Computed values

## hcp Pd in P63/mmc, (0001) surface, 4.6 Å film
PET-OMat-S (machine-learned potential) results
surface formation energy: 1.2 J/m2
observed: Pd (fcc, Fm-3m): mean surface energy = 2.1 J/m²

## HfZrSnSe6, sheet
DFT (PBEsol) results
valence band maximum below the vacuum level: 5.7 eV